Calculated properties

Formula	Space group	Theory	Remark	Enthalpy of formation [eV per atom]
Al2BP3	C222	PBE+D3(BJ)	doubtful: it includes the strain energy of another functional's geometry	-0.36